Crystal; Symmetry; Theory; Remark; ΔH_mix relative to Ta3W2Mo2 (Fmmm) and Nb3W2Mo2 (Fmmm) [meV/atom]
ordered Ta1.5Nb1.5W2Mo2; Cmmm; r2SCAN+SOC; doubtful: it includes the strain energy of another functional's geometry; 0.074